Simulation summary

compound; system; functional; remark; reaction energy for uptake of the ligand [eV]
bare anatase TiO2(101); reaction Ti(acnac)2* + Hacnac(g) → Ti(acnac)3* + H* (on O) (acnac = 4-iminopent-2-en-2-olate) at a top Ti atom (originally bonded to 5 O), 1.55 nm² cell; r²SCAN+rVV10; "not checked against measurements; a state may be metastable; crowded by its periodic images"; -0.93
LaCl₃(10-10); reaction La(HCOO)2* + Cl* + HCOOH(g) → La(HCOO)3* + HCl(g) at a top La atom (originally bonded to 8 Cl), surface unit cell of 1.96 nm²; RPBE//r²SCAN+rVV10; not checked against measurements; 0.32
α-Al₂O₃(0001) slab with a fluorinated surface holding 10.2 F per nm²; reaction Al(acnac)* + F* + Hacnac(g) → Al(acnac)2* + HF(g) (acnac = 4-iminopent-2-en-2-olate) at a top Al atom (originally bonded to 3 F and 3 O), reconstructed surface, 1.37 nm² cell; RPBE//r²SCAN+rVV10; "not checked against measurements; the surface has many rebuilt forms, and lower ones may exist"; 0.55
adsorbate-free Y₂O₃(111) (bixbyite); reaction YCl3* + NH3(g) → YCl3(NH3)* at a top Y atom (originally bonded to 5 O), surface unit cell of 1.94 nm²; r²SCAN+rVV10; "not checked against measurements; a state may be metastable"; -0.32
fivefold-coordinated site on ScF₃(100); reaction Sc* + F* + Htfac(g) → Sc(tfac)* + HF(g) (tfac = trifluoroacetylacetonate) at a top Sc atom (originally bonded to 5 F), surface unit cell of 1.62 nm²; RPBE//r²SCAN+rVV10; "not checked against measurements; includes a rearrangement of the surface"; 0.16
CdF₂(111); reaction CdI* + F* + HI(g) → CdI2* + HF(g) at a top Cd atom (originally bonded to 7 F), surface unit cell of 1.50 nm²; RPBE//r²SCAN+rVV10; "not checked against measurements; a state may be metastable"; -0.70
α-AlF3(01-12) at its sixfold site; reaction Al(CO)* + CO(g) → Al(CO)2* at a top Al atom (originally bonded to 6 F), 1.92 nm² cell; r²SCAN+rVV10; "not checked against measurements; a state may be metastable"; 1.78
AgCl(100); reaction Ag* + PMe3(g) → Ag(PMe3)* at a top Ag atom (originally bonded to 4 Cl), surface unit cell of 1.81 nm²; ωB97M-V//r²SCAN+rVV10; "not checked against measurements; the whole slab distorted, so it may not be the real surface"; -1.32
MnCl2(10-14); reaction Mn* + N2H4(g) → Mn(N2H4)* at a top Mn atom (originally bonded to 5 Cl), 1.58 nm² cell; rev-vdW-DF2//r²SCAN+rVV10; not checked against measurements; -1.04
fivefold-coordinated site on CrF₃(01-12); reaction Cr* + F* + HCl(g) → CrCl* + HF(g) at a top Cr atom (originally bonded to 5 F), surface unit cell of 1.27 nm²; HSE06-D3(BJ)//r²SCAN+rVV10; "not checked against measurements; a state may be metastable"; -0.17
fluorinated monoclinic ZrO2(-111), with 18.0 F per nm²; "reaction Zr* + F* + SiH4(g) → ZrH* + SiH3F(g) at a top Zr atom (originally bonded to 6 F; already out on the surface, 6.4 Å from its lattice site), in a rebuilt form of the surface, 1.33 nm² cell"; rev-vdW-DF2//r²SCAN+rVV10; "not checked against measurements; includes a rearrangement of the surface; the surface has many rebuilt forms, and lower ones may exist; the surface is metastable, as it has a lower form"; 1.20
clean (010)-oriented β-Ga₂O₃ slab; reaction Ga(OiPr)* + iPrOH(g) → Ga(OiPr)2* + H* (on O) at a top Ga atom (originally bonded to 3 O), surface unit cell of 1.37 nm²; HSE06-D3(BJ)//r²SCAN+rVV10; "not checked against measurements; a state may be metastable; the surface is metastable, as it has a lower form"; -2.40